Simulation summary

compound	symmetry	method	remark	mean electron mass [m_e]
CdGe$_{2}$Cl$_{6}$	C2/m	r²SCAN+rVV10+SOC	-	0.70
Be$_{2}$ZnMgSe$_{4}$	I$\bar{4}$	r²SCAN+D3(BJ)-ATM	-	0.38
Pb$_{5}$S$_{4}$Se	R$\bar{3}$m	HISS+SOC	doubtful	0.08
InLaTe2	R3m	HSE06	-	0.53
PbCd$_{2}$S$_{2}$Te	P3m1	r²SCAN	-	0.30
AlGaB$_{2}$N$_{4}$	Pm	GGA-PBEsol	-	0.79
Mg$_{2}$Sb$_{2}$O$_{7}$	C2/m	GGA-PBEsol	-	0.34
MgLiRbO$_{2}$	C2/m	r²SCAN	-	0.42
Al$_{2}$TeSBr$_{2}$	P$\bar{1}$	SCAN+rVV10	-	0.47
ZnOsCs$_{2}$C$_{6}$N$_{6}$	Fm$\bar{3}$m	TASK	-	1.41
TlInMo2O8	P-3m1	GGA-PBEsol	-	2.75
gallium orthotantalate (GaTaO$_{4}$)	C2/m	r²SCAN+rVV10	doubtful	1.49
InAlSe2	Cc	LDA	-	0.25
V$_{2}$CdCaO$_{7}$	C2	LDA	-	1.86
HgNaSbSe$_{4}$	I$\bar{4}$	r²SCAN	-	0.35
Ba$_{6}$SSe$_{3}$Te$_{2}$	C2/m	vdW-DF-C09	doubtful	0.36
KBeN	Cmce	GGA-PBEsol	-	0.40
VNbO$_{5}$	P4/nmm	GGA-PBEsol	doubtful	0.93
Ca$_{2}$MgSbBi	Cmc2$_{1}$	r²SCAN+D4	-	0.30
La$_{3}$KCs$_{2}$Se$_{6}$	C2/m	GGA-PBEsol	doubtful	0.51
Al$_{4}$PAs$_{3}$	Pmm2	r²SCAN	-	0.31
Ga2Te2BrI	Cm	optPBE-vdW	-	0.42
GeSnS$_{4}$	I$\bar{4}$	HSE06	-	0.42
AlNaCs$_{2}$Br$_{5}$F	I4mm	r²SCAN+D3(BJ)	-	0.38
TiSi$_{2}$C$_{3}$	P3m1	MS1	doubtful	0.83
BeCd$_{2}$MgTe$_{4}$	Pm	r²SCAN+D4	-	0.15
BiMgO$_{3}$	R$\bar{3}$	LDA	-	0.65
Na2CaSnSTe3	Cm	vdW-DF	-	0.44
SnCdAgCuS$_{4}$	I$\bar{4}$	HSE12	-	0.17
GaYSc$_{6}$O$_{12}$	R$\bar{3}$	r²SCAN	-	1.85
barium aluminum niobate (Ba$_{2}$AlNbO$_{6}$)	Fm$\bar{3}$m	LDA	doubtful	0.98
In2Al2SbAs3	P-4m2	GGA-PBEsol	doubtful: the gap is so narrow that the bands may be inverted	0.03